DFT results

Within PBEsol on HSE06 geometries, a titanium substitutional on aluminum adjacent to an oxygen substitutional on nitrogen in wurtzite aluminum nitride [P63mc, No. 186] (charge +1, spin 1/2, about Cs symmetry, nucleus: Al with 4 N at 1.89 to 1.90 Å, 3.18 Å from the atom with the most spin, mean of 2 alike) is found to have a quadrupole coupling constant C_Q(²⁷Al) of 1.26 MHz and a Voronoi spin population of the atom of 0.006 electrons.
Interstitial rhodium in alpha-alumina [R-3c, No. 167] (charge +1, spin 1, about S6 symmetry, nucleus: Al with 6 O at 1.83 to 1.98 Å, 3.7 Å from the atom with the most spin, mean of 6 alike) was studied in HSE, where its quadrupole coupling constant C_Q(²⁷Al) equals -3.75 MHz, its nuclear quadrupole coupling asymmetry η equals 0.62, its Voronoi spin population of the atom equals 0.003 electrons, its s contribution to the site's PAW-sphere spin magnetisation equals 0.001 electrons, its N_p↑ − N_p↓ in the atom's PAW sphere equals 0.001 electrons and its integrated d spin density inside the atomic PAW sphere equals 0.001 electrons.